Calculated properties

GaLi2Pd (#216) by optB88-vdW → DOS within ~0.2 eV of EF 0.370 states/eV per atom, mean Fermi speed 8.404 10⁵ m/s
lutetium monosilicide (#63) by GGA-PBEsol → average volume per atom 19.4 Å³/atom
PdV5 (#65), at 4.5 GPa by r2SCAN+SOC → computed Eg 0.00 eV
MgLaPd2Al (I-4m2) by PET-OMat-S (machine-learned potential) (remark: without LO-TO splitting) → highest Γ-point phonon frequency 292 cm⁻¹